hybrid DFT (HSE06) run on L10 FePt (P4/mmm), on the lattice of RuPt (remark: without LO-TO splitting) finished: highest Γ-point phonon frequency = 231 cm^-1
GFN1-xTB (tight binding) run on Ga2Al4P5As (P3m1) (remark: without LO-TO splitting) finished: highest Γ-point phonon frequency = 428 cm^-1